When a neutral missing Mn atom in tetragonal cesium manganese fluoride CsMnF4 in P4/n (24-atom simulation cell) is calculated with HSE06 hybrid DFT, the average outward displacement of the defect's nearest neighbors is 0.466 Å and the maximum host-atom displacement is 0.501 Å.